{"compound": "rock-salt BaTe", "space_group": "Fm-3m", "method": "PET-OMat-S+D3(BJ) (machine-learned potential)", "shear modulus (Hill average) [GPa]": 17.01, "Young's modulus (Hill average) [GPa]": 43.07, "elastic constant C11 [GPa]": 76.96, "elastic constant C12 [GPa]": 7.57, "elastic constant C44 [GPa]": 10.09, "Poisson's ratio (Hill average)": 0.266}
{"compound": "tetragonal Nb₂PtCu", "space_group": "P4/mmm", "method": "SevenNet-l3i5 (machine-learned potential)", "lowest optical phonon at the zone centre (negative if imaginary) [cm⁻¹]": 102.1}
{"compound": "PtSe₂ (platinum diselenide)", "system": "two-dimensional (2D) nanosheet", "method": "HSE06@PBE", "calculated smallest direct gap [eV]": 2.018}
{"compound": "monoclinic HfGeSiSe₆", "space_group": "P2", "method": "DFT-PBE", "calculated smallest direct gap [eV]": 0.702}